Calculated properties

According to PBE+D3, wurtzite AlN in P63mc (+1.6% biaxial strain in the (11-20) plane) has a strain energy of 6.740 meV/atom and an average in-plane normal stress (+ tensile, − compressive) of 6.305 GPa.

At the PBE level, intermetallic Nb2VRe in P2/m (ε_[010] = +1%, uniaxial) shows a DOS within ~0.2 eV of EF of 0.738 states/eV per atom and an average Fermi velocity of 5.137 10⁵ m/s.